First-principles data

monoclinic HfO2 (P21/c), Al on Hf's site next to Al on Hf's site, charge -2, atom: O with 1 Al at 1.92 Å and 2 Hf at 2.11 to 2.15 Å, 1.9 Å from the defect by r2SCAN ΔSCF (remark: such values missed their lab check) → O 1s core-level shift relative to the same site in the perfect crystal -1.02 eV, O 1s core-level shift with respect to the site-averaged pristine bulk value -0.77 eV, initial-state O 1s binding-energy shift with respect to the corresponding site in the pristine crystal -1.07 eV, screening contribution to the O 1s binding-energy shift with respect to the corresponding site in the pristine crystal 0.05 eV
rutile tin(IV) oxide, substitutional nickel on the tin site, charge 0, atom: O with 1 Ni at 1.93 Å and 2 Sn at 2.08 to 2.09 Å, 1.9 Å from the defect by r2SCAN ΔSCF (remark: such values missed their lab check) → EB(O 1s) − EB(O 1s, perfect crystal) -0.34 eV, O 1s initial-state CLS vs. defect-free bulk 0.22 eV, core-hole screening component of the oxygen 1s XPS chemical shift vs. the defect-free crystal -0.56 eV
indium gallium zinc oxide (#10), substitutional gold on the gallium site, Ga and Zn ordered in rows, charge 0, atom: O with 2 Zn at 1.91 Å and 1 Ga at 1.92 Å, 2.5 Å from the defect by HSE06 ΔSCF on r2SCAN geometries (remark: such values missed their lab check) → O 1s core-level shift relative to the same site in the perfect crystal -0.92 eV, O 1s core-level shift with respect to the site-averaged pristine bulk value -0.85 eV
SiO2 on the polar faces of 4H-SiC, O atom (bonded to 1 C at 1.47 Å and 1 Si at 1.64 Å with an angle of 115°; bonded to the added C; 0.8 Å into the amorphous SiO2 from the interface at the Si face (0001) of 4H-SiC) at interstitial C (charge 0; 1.0 Å into the amorphous SiO2 from the interface at the Si face (0001) of 4H-SiC) in a stack by r2SCAN ΔSCF on HSE06 geometries (remark: atoms' shifts narrowly missed their lab check; one small model of the interface; a bond of the stack has broken) → O 1s core-level shift with respect to the mean binding energy in the interior of a-SiO2 without the defect -0.91 eV